DFT results

MnTeSe4 in C2/m, #12 was studied in r2SCAN with spin–orbit coupling, where its orbital magnetic moment of manganese with spins along [0.52 0 1] equals 0.040 μ_B.